Calculations on perovskite-type SrHfO<sub>3</sub> (space group 62 (Pnma), zero-stress equilibrium geometry) with r2SCAN+rVV10 (remark: not checked against measurements) yield a share of O in the valence band edge of 0.93, a share of Hf in the conduction band edge of 0.83, a share of Sr in the conduction band edge of 0.11 and a share of O in the conduction band edge of 0.06. With r2SCAN+rVV10, we obtain for perovskite SrTiO3 with 1 Zr for Ti in 4 formula units ((111) film at 0% biaxial strain, space group P1) (remark: not checked against measurements; for one orientation of the dopants) a share of O in the valence band edge of 0.98, a share of Ti in the conduction band edge of 0.92 and a share of O in the conduction band edge of 0.05.